With DSH, we obtain for C$_{6}$H$_{3}$Cl$_{3}$ (C2/c) (biaxial ε$_{∥}$ = -2.4%, (001) plane) a calculated minimum direct band gap of 6.668 eV.
With HSEsol, we obtain for TiPt$_{2}$S$_{3}$Se$_{3}$ (P3m1) (biaxial ε$_{∥}$ = -0.8%, (0001) plane) a calculated minimum direct band gap of 0.851 eV.
With LC-ωPBE, we obtain for BaSrW$_{2}$O$_{8}$ (I$\bar{4}$) a calculated minimum direct band gap of 11.83 eV.
Calculations on C$_{5}$H$_{5}$BrNO$_{4}$Re (P$\bar{1}$) with LDA yield a calculated minimum direct band gap of 2.999 eV.
With HSE06+D3(BJ), we obtain for C6H8N3O5Re (P-1) (at 6 GPa) a calculated minimum direct band gap of 4.195 eV.
Calculations on C$_{4}$H$_{5}$BrAtN$_{3}$ (P$\bar{1}$) with rVV10 yield a calculated minimum direct band gap of 1.689 eV.
With HSE06, we obtain for CaSeO$_{3}$ (P2$_{1}$/c) (biaxial ε$_{∥}$ = +0.75%, (010) plane) a calculated minimum direct band gap of 6.032 eV.
With HSE06+D3(BJ), we obtain for C5H5Cl3GaN (P21/c) a calculated minimum direct band gap of 5.376 eV, a Voigt–Reuss–Hill shear modulus of 4.30 GPa, a Young's modulus (Voigt–Reuss–Hill average) of 11.22 GPa and a ν (Hill average) of 0.305.